DFT results

rutile SnO2 (space group #136), Os replacing Sn (OsSn), charge +3, spin 1/2, about D2h symmetry, nucleus: Sn with 6 O at 2.05 to 2.12 Å, 5.87 Å from the atom with the most spin, mean of 4 alike | PBEsol on HSE06 geometries (remark: the isotropic part lacks core polarization) | isotropic ¹¹⁹Sn hyperfine coupling a: -43.8 MHz | axial ¹¹⁹Sn hyperfine coupling b (A∥ = a + 2b): -1.72 MHz
SiO2(101) (α-cristobalite, 4.9 NH2 nm⁻²), surface N atom (bonded to 2 H and Si, and to Al of the adsorbate; donating an H bond to N; 0.3 Å below the adsorbate-free surface's top heavy atom) beside the adsorbed product of the step N-H* + AlMe2(OiPr) → N-AlMe(OiPr)* + CH4, surface coverage 0.61 nm⁻² | r2SCAN on r2SCAN+rVV10 geometries (remark: one of several forms of this termination; the surface is metastable, as it has a lower form; the product may have lower forms) | Bader charge of N (ground state): -1.71 e | Bader charge of N (with the core hole, counting its charge): -1.48 e
H-terminated Si(100)-(2×1) (one H per dimer atom), those unreacted Si-H bonds that were held in place (7 per cell) around the step Si-H* + HfCl4 → Si-Cl* + HfHCl3, supercell cross-section 1.2 nm² | finite-field PBEsol (remark: not checked against measurements; each bond is taken as a local mode) | summed infrared intensity of their stretches (before the step, field normal to the surface): 95 km/mol
the reaction SiH4* → SiH3* + H* on Mo(110) precovered with 1.7 acac per nm², 1.75 nm² cell, acac: acetylacetonate | harmonic transition-state theory on r2SCAN+rVV10//rev-vdW-DF2 (remark: the same calculation in rev-vdW-DF2 missed its lab check on clean surfaces' barriers; the layer rearranges into a higher form than its reference, and a lower one may exist; an adsorbed state may be short-lived; it may split as it lands; the search may have missed a lower arrangement of the layer; no saddle, as the path falls straight to the products) | log10 of the forward rate constant in s⁻¹ (200 °C): 11.8 | log10 of the forward rate constant in s⁻¹ (300 °C): 11.9 | log10 of the forward rate constant in s⁻¹ (400 °C): 12.0
tetragonal AlGaSb2 (space group #115), P replacing Ga (PGa), ordered phase of the alloy | DD-RSH-CAM (remark: spin-orbit coupling matters here, and is left out) | transition level above valence band (+1/0): 0.58 eV | transition level below conduction band (+1/0): 0.58 eV
Zn/Ge co-doped zinc-blende GaN (25% Zn and 25% Ge, as fractions of cation sites), cell and ions relaxed to zero stress, single Ga24Zn12Ge12N48 SQS cell | DFT (r2SCAN) (remark: the same calculation in HSE06 missed its lab check) | calculated band gap (counting any defect levels): 1.0 eV
wurtzite ZnO (space group #186), Cu–In defect pair (CuZn–InZn), ground-state configuration in each charge state | DFT (r2SCAN) (remark: not checked against measurements) | lowest principal value of the elastic dipole (positive if it expands the crystal) (charge +1, Fermi level at the valence band top): 5.5 eV | middle principal value of the elastic dipole (positive if it expands the crystal) (charge +1, Fermi level at the valence band top): 8.0 eV | highest principal value of the elastic dipole (positive if it expands the crystal) (charge +1, Fermi level at the valence band top): 10.6 eV
non-crystalline HfO2 carrying 6.7 OH per nm² of surface, Si atom (in Br3Si; bonded to 3 Br, and to O of the surface) of reacted SiBr4 (split into Br3Si (on O) and Br (on Hf)), surface coverage 0.84 nm⁻² | r2SCAN+rVV10 (remark: one small patch, and a learned potential made the glass; other products may be lower) | shortest bond length Si-Br: 2.20 Å | longest bond length Si-Br: 2.23 Å | bond length Si-O (to the surface): 1.58 Å | height above the adsorbate-free surface's top heavy atom: 1.7 Å
vertical stack of monolayer SnS2 (top) and polar monolayer CuGaP2Se6 (bottom), commensurate √3×√3/1×1 stack, 30° relative rotation, matching strain applied to the polar layer, its dipole moment directed towards SnS2, which faces its copper side | r2SCAN+rVV10 (remark: not checked against measurements) | interlayer binding energy: 17.01 meV/Å² | interlayer spacing between the facing atomic planes: 3.180 Å | electrostatic potential step (vacuum above minus below): 0.186 V | electron transfer from the polar layer to SnS2: 5.85 ×10¹² cm⁻²
carbon-doped c-BN (F-43m) (C on 1.56% of N sites, 1.3×10²¹ C atoms per cm³), neutral dopants in a periodic supercell, lattice constants fixed at the undoped r2SCAN values, 3m site symmetry, without SOC | LAK on r2SCAN geometries (remark: not checked against measurements; another form is close in energy, and other methods may prefer it; one dopant per cell can't show mixed charge states) | number of free carriers per dopant in the host's bands: 0.00
(10-10) face of GaN whose topmost Ga atoms each carry one NH2 and whose topmost N atoms each carry one H, band of the Hf-Cl stretch of Cl bonded to Hf (one mode per cell) at the reacting site after the step N-H* + HfCl4 → N-HfCl3* + HCl, supercell cross-section 1.0 nm² | DFT-PBEsol (remark: the product may have lower forms) | mean length of the stretching bonds: 2.338 Å
Cu(111) (clean surface), C atom (bonded to 4 C; one of 2 alike) of intact adsorbed 2,2,6,6-tetramethyl-3,5-heptanedione (enol), surface coverage 0.67 nm⁻² | PBEsol ΔSCF on r2SCAN+rVV10 geometries (remark: not checked against measurements) | core-level C 1s binding-energy shift (relative to C bonded to 4 C in gaseous Hthd, a mean over 2 such atoms, after adding the adsorbate-free surface's work function): -0.58 eV